Relaxed structures from a DFT study of O on Sb's site at the Al core of the 30° Shockley partial in AlSb (F-43m)

They can include metastable forms and reference structures, such as a clean host or a free molecule. Learned potentials proposed many of the starting structures, and made any amorphous part.

The defect in the dipole's cell (Al288OSb287, charge -1), relaxed in r2SCAN:
576
Lattice="23.3494 -21.4254 1.0394 22.1577 21.4254 -0.9375 0 0 17.4789" pbc="T T T"
Sb 13.608 10.25 -0.401
Al 16.146 11.142 -0.268
Al 31.299 11.147 -0.33
Sb 18.727 6.682 -0.211
Sb 26.308 6.674 -0.165
Al 21.255 7.564 -0.169
Al 28.815 7.572 -0.217
Sb 21.231 10.239 -0.184
Sb 28.793 10.238 -0.228
Al 23.755 11.131 -0.174
Sb 16.171 13.831 -0.248
Al 18.717 14.7 -0.156
Al 26.285 14.705 -0.167
Sb 23.885 3.107 -0.089
Al 18.793 4.005 -0.14
Al 26.397 4.004 -0.114
Sb 23.763 13.805 -0.138
Sb 18.778 17.377 -0.07
Sb 26.321 17.378 -0.085
Al 16.521 0.436 0.032
Al 24.016 0.434 0.042
Al 21.318 18.283 -0.033
Sb 14.049 -0.472 0.06
Al 33.528 4.291 0.163
Al 14.112 -3.148 0.272
Al 29.278 -3.113 0.256
Sb 31.913 -7.549 0.422
Sb 34.471 -3.888 0.42
Al 11.687 -6.814 0.498
Al 34.442 -6.601 0.522
Sb 11.674 -4.187 0.505
Sb 9.146 -7.626 0.651
Al 6.678 -3.125 0.798
Al 37.028 -3.071 0.917
Sb 6.76 -0.441 1.008
Al 4.292 0.464 1.055
Sb 44.85 -0.459 1.17
Al 42.358 0.447 1.223
Sb 4.601 3.134 1.317
Sb 37.18 -0.414 1.372
Al 7.182 3.99 1.41
Al 37.58 4.091 1.549
Sb 7.235 6.68 1.497
Sb 37.613 6.74 1.648
Al 9.788 7.541 1.69
Sb 12.43 3.056 1.817
Sb 32.565 10.306 1.847
Al 12.338 11.172 1.758
Sb 35.102 3.206 1.868
Al 14.956 3.988 1.947
Sb 14.907 6.674 1.865
Al 32.551 7.66 1.865
Sb 17.425 10.251 1.932
Sb 22.527 6.673 2.025
Sb 30.071 6.695 1.971
Al 17.44 7.568 1.959
Al 25.043 7.563 2.023
Sb 25.015 10.234 2.008
Al 19.961 11.129 1.998
Al 27.53 11.128 1.968
Sb 19.977 13.807 2.032
Sb 27.528 13.794 2.002
Sb 32.711 -0.468 2.149
Sb 20.084 3.114 2.066
Sb 27.603 3.104 2.108
Al 22.602 3.999 2.086
Al 30.079 4.027 2.101
Al 22.508 14.7 2.056
Sb 22.559 17.376 2.142
Al 25.087 18.286 2.123
Sb 10.37 -0.656 2.178
Sb 25.309 -0.461 2.228
Al 12.756 0.407 2.223
Al 20.249 0.442 2.227
Al 27.816 0.434 2.201
Sb 20.288 -18.291 2.307
Al 22.843 -17.396 2.316
Sb 17.752 -0.454 2.254
Sb 22.964 -14.721 2.421
Al 25.502 -13.831 2.443
Al 22.992 -6.69 2.443
Sb 22.933 -4.017 2.371
Al 17.873 -3.127 2.385
Al 25.454 -3.132 2.382
Al 17.969 -13.805 2.489
Sb 25.535 -11.152 2.475
Sb 17.973 -11.137 2.519
Al 20.492 -10.25 2.473
Al 28.072 -10.267 2.53
Sb 20.472 -7.578 2.456
Sb 28.067 -7.587 2.5
Al 15.425 -6.703 2.526
Sb 15.375 -4.032 2.461
Sb 30.56 -4.016 2.486
Al 33.087 -3.094 2.543
Al 30.6 -6.695 2.584
Sb 33.161 -11.181 2.684
Al 12.948 -10.298 2.653
Sb 12.933 -7.644 2.682
Sb 35.711 -7.551 2.739
Al 10.405 -3.233 2.669
Al 35.036 0.649 2.654
Al 7.884 -6.739 2.857
Sb 7.895 -4.085 2.938
Al 38.263 -6.706 2.98
Sb 38.327 -4.028 3.071
Al 40.888 -3.151 3.171
Sb 3.055 -0.455 3.231
Al 8.181 0.418 3.176
Al 0.567 0.455 3.288
Sb 41.138 -0.481 3.399
Al 38.648 0.389 3.497
Sb 8.483 3.078 3.595
Sb 38.787 3.094 3.686
Al 11.068 3.903 3.933
Sb 11.067 6.614 3.907
Al 36.364 7.626 3.855
Al 33.842 4.185 4.046
Sb 33.828 6.822 4.017
Al 13.601 7.548 4.024
Sb 13.607 10.248 3.969
Sb 28.794 10.252 4.147
Al 16.147 11.133 4.11
Al 31.301 11.165 4.059
Sb 16.172 13.818 4.14
Sb 16.269 3.108 4.171
Sb 31.411 3.104 4.218
Al 18.797 4.002 4.237
Sb 18.726 6.68 4.162
Sb 26.31 6.677 4.211
Al 21.256 7.56 4.207
Al 28.816 7.587 4.165
Sb 21.232 10.237 4.186
Al 23.758 11.128 4.2
Sb 23.768 13.804 4.232
Al 18.715 14.694 4.222
Al 26.292 14.702 4.205
Sb 23.862 3.106 4.294
Al 26.36 4.006 4.292
Sb 18.776 17.371 4.319
Sb 26.335 17.377 4.284
Al 21.314 18.278 4.345
Sb 21.538 -0.453 4.415
Sb 29.015 -0.465 4.433
Al 16.457 0.437 4.418
Al 24.041 0.435 4.406
Al 31.508 0.405 4.365
Sb 24.119 -18.288 4.495
Al 26.675 -17.394 4.535
Al 21.659 -3.125 4.545
Sb 13.96 -0.472 4.47
Al 19.131 -17.402 4.56
Sb 26.767 -14.715 4.63
Al 21.727 -13.824 4.621
Sb 24.258 -7.583 4.638
Al 19.209 -6.687 4.642
Sb 19.15 -4.016 4.572
Sb 26.73 -4.027 4.591
Al 14.104 -3.142 4.645
Al 29.253 -3.13 4.638
Sb 19.207 -14.724 4.653
Al 29.316 -13.838 4.709
Sb 29.352 -11.15 4.727
Sb 21.748 -11.147 4.655
Al 24.273 -10.259 4.659
Al 16.722 -10.245 4.716
Sb 16.698 -7.58 4.703
Al 26.786 -6.702 4.671
Sb 14.214 -11.151 4.82
Al 31.895 -10.262 4.846
Sb 31.912 -7.563 4.791
Sb 34.48 -3.912 4.788
Al 11.662 -6.728 4.869
Al 34.446 -6.621 4.893
Sb 11.622 -4.065 4.878
Sb 9.143 -7.605 5.027
Al 6.704 -3.151 5.168
Al 37.064 -3.108 5.255
Sb 6.86 -0.468 5.333
Al 35.109 0.699 5.263
Al 4.371 0.452 5.402
Sb 44.818 -0.465 5.564
Al 42.324 0.442 5.631
Sb 37.429 -0.481 5.711
Sb 4.604 3.13 5.674
Al 7.181 3.99 5.764
Al 37.606 4.089 5.894
Sb 7.235 6.679 5.861
Sb 37.633 6.743 6.003
Sb 35.126 3.224 6.133
Al 9.788 7.536 6.06
Al 12.337 11.167 6.13
Sb 12.407 3.051 6.187
Sb 14.899 6.667 6.238
Al 32.568 7.658 6.224
Sb 32.569 10.304 6.227
Al 14.943 3.977 6.32
Sb 30.089 6.69 6.332
Al 17.434 7.56 6.332
Sb 17.423 10.243 6.308
Sb 20.094 3.118 6.447
Al 30.139 4.017 6.388
Sb 22.534 6.673 6.402
Al 25.053 7.56 6.403
Sb 25.019 10.232 6.384
Al 19.96 11.123 6.368
Al 27.537 11.123 6.35
Sb 19.981 13.8 6.402
Sb 27.528 13.789 6.38
Al 22.511 14.697 6.425
Sb 32.957 -0.397 6.501
Sb 27.646 3.108 6.469
Al 22.616 4 6.482
Sb 22.568 17.372 6.51
Al 25.095 18.287 6.489
Sb 17.774 -0.451 6.597
Sb 25.282 -0.462 6.621
Al 12.646 0.402 6.634
Al 20.269 0.446 6.585
Al 27.778 0.436 6.607
Sb 20.381 -18.301 6.727
Al 22.905 -17.394 6.711
Sb 22.929 -4.016 6.746
Al 17.88 -3.123 6.75
Sb 22.982 -14.716 6.798
Al 25.513 -13.821 6.818
Sb 25.545 -11.142 6.847
Al 20.498 -10.243 6.845
Sb 20.472 -7.573 6.83
Al 22.991 -6.688 6.817
Sb 15.381 -4.029 6.826
Al 25.447 -3.132 6.757
Al 17.983 -13.796 6.852
Sb 17.982 -11.13 6.891
Al 28.081 -10.258 6.902
Sb 28.08 -7.576 6.87
Al 15.431 -6.697 6.893
Al 30.615 -6.679 6.95
Sb 30.587 -3.994 6.85
Al 33.117 -3.052 6.897
Al 12.944 -10.282 7.015
Sb 12.935 -7.632 7.02
Sb 33.16 -11.187 7.056
Sb 35.707 -7.557 7.116
Al 10.396 -3.24 7.129
Al 7.888 -6.755 7.249
Sb 7.887 -4.098 7.333
Al 38.255 -6.702 7.361
Sb 38.304 -4.02 7.463
Al 40.867 -3.143 7.55
Sb 10.419 -0.649 7.561
Sb 3.092 -0.455 7.569
Al 8.048 0.443 7.58
Al 0.607 0.454 7.635
Sb 41.055 -0.466 7.812
Al 38.56 0.469 7.947
Sb 8.456 3.092 7.967
Sb 38.81 3.143 8.05
Al 36.379 7.619 8.211
Al 11.056 3.897 8.31
Al 33.848 4.111 8.302
Sb 11.061 6.611 8.281
Sb 13.604 10.25 8.343
Sb 33.859 6.76 8.356
Al 13.596 7.549 8.396
Sb 16.27 3.105 8.539
Sb 18.727 6.682 8.532
Al 28.843 7.558 8.537
Sb 28.805 10.227 8.524
Al 16.145 11.135 8.482
Al 31.319 11.119 8.454
Sb 16.173 13.822 8.514
Sb 31.407 3.137 8.568
Al 18.791 4.005 8.605
Sb 26.33 6.67 8.589
Al 21.254 7.564 8.575
Sb 21.23 10.24 8.558
Al 23.755 11.131 8.569
Sb 23.763 13.806 8.605
Al 18.718 14.693 8.588
Al 26.285 14.705 8.576
Al 31.626 0.474 8.657
Sb 23.918 3.112 8.679
Al 26.442 4 8.681
Sb 18.784 17.368 8.677
Sb 26.322 17.378 8.657
Al 21.324 18.278 8.709
Sb 14.047 -0.472 8.8
Sb 21.523 -0.447 8.797
Sb 29.118 -0.448 8.768
Al 16.52 0.435 8.773
Al 24.03 0.439 8.796
Sb 24.154 -18.291 8.889
Al 19.162 -17.389 8.934
Al 26.7 -17.394 8.912
Sb 19.145 -4.011 8.946
Al 21.657 -3.12 8.921
Sb 19.216 -14.713 9.023
Sb 26.775 -14.714 9.002
Al 21.735 -13.817 8.993
Sb 21.757 -11.141 9.025
Al 24.281 -10.251 9.03
Sb 24.269 -7.574 9.008
Al 19.205 -6.682 9.015
Al 26.797 -6.69 9.04
Sb 26.746 -4.013 8.959
Al 14.112 -3.148 9.013
Al 29.273 -3.118 8.999
Al 29.322 -13.841 9.081
Sb 29.355 -11.152 9.1
Al 16.718 -10.245 9.085
Sb 16.692 -7.578 9.076
Sb 14.207 -11.147 9.186
Al 31.895 -10.26 9.217
Sb 31.908 -7.561 9.162
Al 11.688 -6.815 9.242
Sb 11.674 -4.188 9.245
Sb 34.461 -3.911 9.158
Al 34.439 -6.617 9.266
Sb 9.154 -7.647 9.411
Al 6.679 -3.125 9.541
Al 37.021 -3.071 9.638
Sb 6.761 -0.441 9.749
Al 4.293 0.464 9.796
Sb 44.87 -0.465 9.913
Al 42.384 0.444 9.965
Sb 37.197 -0.411 10.089
Sb 4.601 3.135 10.061
Al 7.181 3.991 10.152
Sb 7.235 6.681 10.24
Al 37.629 4.088 10.255
Sb 35.12 3.312 10.445
Sb 37.632 6.746 10.375
Al 9.788 7.543 10.433
Al 12.338 11.179 10.503
Sb 12.425 3.055 10.555
Sb 14.904 6.674 10.605
Al 32.641 7.531 10.621
Sb 32.6 10.209 10.614
Al 14.95 3.988 10.685
Sb 30.124 6.671 10.717
Al 17.437 7.566 10.701
Sb 17.424 10.248 10.678
Sb 25.016 10.234 10.749
Al 19.959 11.13 10.739
Al 27.534 11.125 10.708
Sb 27.53 13.792 10.743
Sb 20.087 3.115 10.808
Al 22.607 3.999 10.833
Al 30.299 4.008 10.843
Sb 22.531 6.673 10.766
Al 25.049 7.563 10.763
Sb 19.977 13.808 10.776
Al 22.507 14.701 10.798
Sb 10.368 -0.656 10.914
Sb 32.765 -0.438 10.91
Sb 27.763 3.116 10.872
Sb 22.56 17.377 10.887
Al 25.088 18.287 10.865
Sb 17.752 -0.453 10.995
Sb 25.34 -0.447 10.978
Al 12.752 0.406 10.962
Al 20.249 0.443 10.969
Al 27.857 0.441 10.956
Sb 20.375 -18.3 11.113
Al 22.902 -17.392 11.09
Sb 22.945 -4.007 11.115
Al 17.873 -3.125 11.127
Al 25.467 -3.12 11.128
Sb 22.98 -14.716 11.173
Al 17.979 -13.794 11.219
Al 25.513 -13.823 11.19
Sb 25.543 -11.144 11.22
Al 20.502 -10.241 11.213
Sb 20.48 -7.569 11.198
Sb 28.075 -7.578 11.242
Al 23 -6.681 11.186
Sb 15.374 -4.032 11.204
Sb 30.571 -4.002 11.225
Sb 17.985 -11.128 11.257
Al 28.078 -10.259 11.273
Al 15.425 -6.703 11.27
Al 30.607 -6.682 11.322
Al 33.097 -3.07 11.275
Al 35.067 0.798 11.258
Sb 33.161 -11.177 11.428
Al 12.944 -10.294 11.397
Sb 12.931 -7.641 11.428
Al 10.405 -3.232 11.409
Sb 35.709 -7.54 11.489
Al 7.886 -6.742 11.602
Al 38.255 -6.678 11.729
Sb 7.896 -4.087 11.68
Sb 38.306 -3.989 11.822
Al 40.882 -3.151 11.909
Al 8.183 0.42 11.915
Sb 3.059 -0.455 11.975
Al 0.572 0.456 12.036
Sb 41.151 -0.485 12.134
Al 38.667 0.391 12.209
Sb 8.485 3.08 12.335
Sb 38.776 3.083 12.412
Sb 11.068 6.616 12.647
Al 36.376 7.631 12.581
Al 11.068 3.905 12.673
Sb 13.607 10.252 12.71
Sb 33.92 6.638 12.816
Al 13.602 7.551 12.764
Al 31.317 11.14 12.783
Sb 16.263 3.107 12.908
Al 34.281 3.96 12.886
Sb 18.724 6.678 12.9
Sb 26.322 6.673 12.943
Al 21.252 7.563 12.941
Al 28.83 7.577 12.881
Sb 21.231 10.238 12.925
Sb 28.802 10.244 12.881
Al 16.145 11.143 12.85
Al 23.755 11.132 12.935
Sb 16.169 13.832 12.88
Al 26.29 14.705 12.942
Sb 23.894 3.109 13.024
Sb 31.675 3.123 13.031
Al 18.789 4 12.971
Al 26.406 4 13.003
Sb 23.767 13.806 12.971
Al 18.713 14.701 12.963
Sb 26.335 17.379 13.023
Al 24.045 0.438 13.142
Al 31.594 0.437 13.147
Sb 18.769 17.378 13.061
Al 21.309 18.282 13.085
Sb 13.956 -0.473 13.209
Sb 21.541 -0.452 13.153
Sb 29.086 -0.441 13.183
Al 16.453 0.436 13.156
Sb 24.143 -18.289 13.271
Al 19.124 -17.397 13.315
Al 26.692 -17.391 13.292
Sb 19.151 -4.019 13.313
Sb 26.755 -4.009 13.335
Al 21.66 -3.124 13.286
Sb 19.196 -14.726 13.393
Sb 26.774 -14.71 13.377
Al 21.721 -13.823 13.366
Sb 21.747 -11.147 13.397
Al 24.275 -10.252 13.402
Sb 16.699 -7.587 13.445
Sb 24.268 -7.576 13.38
Al 19.209 -6.69 13.383
Al 26.798 -6.686 13.415
Al 14.102 -3.143 13.386
Al 29.283 -3.105 13.386
Al 29.321 -13.83 13.453
Sb 29.358 -11.14 13.47
Al 16.724 -10.253 13.455
Sb 31.916 -7.545 13.533
Sb 34.465 -3.877 13.53
Sb 14.218 -11.152 13.556
Al 31.899 -10.248 13.59
Al 11.659 -6.727 13.611
Al 34.444 -6.595 13.641
Sb 11.62 -4.065 13.619
Sb 9.147 -7.625 13.764
Al 35.26 1.245 13.83
Al 6.703 -3.144 13.904
Al 37.013 -3.011 13.981
Sb 6.862 -0.464 14.072
Al 4.373 0.455 14.145
O 35.501 3.146 14.055
Sb 44.808 -0.459 14.306
Sb 37.349 -0.342 14.425
Al 42.31 0.447 14.373
Sb 4.617 3.13 14.425
Al 37.179 3.85 14.436
Al 7.191 3.993 14.509
Sb 7.241 6.682 14.602
Sb 37.514 6.555 14.712
Al 9.793 7.542 14.8
Sb 12.408 3.051 14.926
Al 32.571 7.614 14.913
Al 12.34 11.177 14.869
Sb 14.9 6.666 14.976
Sb 17.425 10.244 15.042
Sb 32.578 10.27 14.953
Al 14.943 3.977 15.058
Al 30.184 4.032 15.077
Sb 22.53 6.673 15.132
Sb 30.082 6.694 15.066
Al 17.434 7.561 15.069
Al 25.047 7.563 15.124
Sb 25.015 10.234 15.115
Al 19.96 11.126 15.106
Al 27.531 11.124 15.074
Sb 19.981 13.803 15.141
Sb 27.527 13.791 15.114
Sb 20.088 3.115 15.174
Sb 27.681 3.109 15.185
Al 22.607 4 15.194
Al 22.51 14.701 15.164
Sb 22.565 17.377 15.249
Al 25.093 18.289 15.227
Sb 17.77 -0.455 15.333
Sb 33.167 -0.155 15.256
Al 20.263 0.444 15.319
Al 27.783 0.434 15.329
Sb 25.285 -0.463 15.353
Al 12.645 0.402 15.374
Sb 20.345 -18.298 15.487
Al 22.884 -17.388 15.465
Sb 22.978 -14.712 15.541
Sb 22.926 -4.027 15.485
Al 17.876 -3.127 15.488
Al 25.447 -3.136 15.495
Al 17.89 -13.902 15.585
Al 25.514 -13.812 15.56
Sb 17.936 -11.209 15.627
Sb 25.554 -11.129 15.588
Al 20.46 -10.287 15.583
Al 28.093 -10.232 15.643
Sb 20.456 -7.606 15.569
Sb 28.11 -7.54 15.611
Al 15.428 -6.704 15.632
Al 22.978 -6.705 15.556
Sb 15.378 -4.035 15.565
Sb 30.662 -3.904 15.594
Al 33.203 -2.882 15.645
Al 12.945 -10.292 15.747
Al 30.65 -6.614 15.691
Sb 33.164 -11.179 15.796
Sb 12.932 -7.64 15.759
Sb 35.709 -7.543 15.854
Al 10.395 -3.237 15.869
Al 7.883 -6.746 15.97
Al 38.248 -6.66 16.086
Sb 7.885 -4.091 16.065
Sb 38.28 -3.963 16.176
Al 40.852 -3.126 16.286
Sb 10.421 -0.647 16.311
Sb 3.087 -0.453 16.308
Al 8.049 0.444 16.32
Al 0.6 0.456 16.375
Sb 41.021 -0.448 16.549
Al 38.514 0.47 16.693
Sb 8.463 3.092 16.709
Sb 38.533 3.148 16.69
Al 36.396 7.582 16.935
Sb 11.065 6.611 17.019
Al 11.061 3.898 17.05
Sb 33.84 6.817 17.109
Al 13.599 7.548 17.134
Sb 16.272 3.105 17.276
Sb 31.253 3.11 17.345
Al 31.625 0.453 17.369
Sb 21.513 -0.455 17.53
Sb 29.106 -0.443 17.497
Sb 24.147 -18.29 17.628
Al 18.977 -17.404 17.618
Al 26.697 -17.391 17.651
Sb 26.776 -14.712 17.739
Al 21.702 -13.834 17.725
Sb 24.264 -7.582 17.744
Sb 19.139 -4.022 17.682
Sb 26.749 -4.014 17.695
Al 21.649 -3.128 17.655
Sb 19.167 -14.736 17.757
Al 29.324 -13.837 17.818
Sb 21.738 -11.157 17.762
Sb 29.358 -11.146 17.837
Al 16.709 -10.267 17.818
Al 24.268 -10.26 17.765
Sb 16.686 -7.596 17.812
Al 19.197 -6.696 17.75
Al 26.795 -6.691 17.776
Sb 14.199 -11.178 17.916
Al 31.897 -10.251 17.953
